- TS2 structure on the Ga–N cleavage pathway of GaCl₂(H₂O)-NHGa(OH)₂(H₂O) (a molecular model of GaN) reacting with HF in water, 3 further explicit waters, etchant at 1 mol/L, a path on which the metal first binds the new group; at this point: Ga-N breaks: ωB97M-V/SMD//B3LYP-D4 Wiberg bond index (WBI) for the Ga-N bond to the departing group 0.08, IAO-derived charge of the gallium center 1.09 e, partial charge on the leaving nitrogen from intrinsic atomic orbital analysis -0.98 e
- the intermediate in the aqueous cleavage of the Ga-N bond of GaCl2(H2O)-NHGa(OH)2(H2O) (a cluster model of GaN) by F⁻, 3 further explicit waters, etchant at 1 mol/L, a path on which the metal first binds the new group; at this point: with the bond whole and a new group other than water on the metal: ωB97M-V/SMD//B3LYP-D4 Wiberg bond index (WBI) for the Ga-N bond to the departing group 0.57, IAO-derived charge of the gallium center 1.09 e, partial charge on the leaving nitrogen from intrinsic atomic orbital analysis -0.96 e, Ga-F Wiberg bond order (new bond) 0.53